Simulation summary

## amorphous In-Ga mixed oxide with a molar In-to-Ga ratio of 1:5, O atom (bonded to 1 In and 2 Ga; 3.89 Å from the defect) at interstitial H (charge +1; as a hydroxyl; nearest metals Ga at 2.4 Å, Ga at 2.6 Å, Ga at 2.7 Å, In at 2.8 Å and In at 2.9 Å)
HSE06 on r2SCAN geometries results
remark: such values missed their lab check; a learned potential made the glass
¹⁷O quadrupolar coupling constant C_Q: 6.28 MHz